We ran HSE06 on r²SCAN+rVV10 geometries on a free-standing (001) slab of tetragonal (P42/nmc) HfO2 with 4 cation layers (indexed with a = 3.6 Å, b = 3.6 Å, c = 5.2 Å, 2 × (O → 2 F) per 25 Å² surface cell on each side) (remark: not checked against measurements; the film left that phase as it relaxed, and what it became depends on the search; the bare film is only metastable) and found that its total-energy change per oxygen atom of the bare film replaced by 2 F, with uptake of HF and release of H2O (exothermic if negative) is -2.186 eV.